HISS run on rutile germanium dioxide, substitutional Ru impurity at the Ge site, total spin moment of 3 μB in the +1 charge state and 2 μB in the 0 charge state (remark: such barriers missed their lab check, and real ones can be far lower) finished: E_b,p (classical, CC diagram, q = 0 before capture) = 0.07 eV, Marcus hole-capture barrier, q = 0 = 0.06 eV